{"formula": "LaAgOSe", "sg": "P4/nmm", "xc": "GGA-PBEsol", "harmonic average of the effective mass of holes over crystal directions [m₀]": 0.429, "G_VRH [GPa]": 38.39, "isotropic Young's modulus in the Voigt–Reuss–Hill (VRH) scheme [GPa]": 98.87, "second-order elastic constant C11 [GPa]": 152.7, "second-order elastic constant C12 [GPa]": 57.47}
{"formula": "CsGaCl₃", "sg": "P-1", "xc": "r2SCAN-L", "remark": "doubtful", "harmonic average of the effective mass of holes over crystal directions [m₀]": 2.090}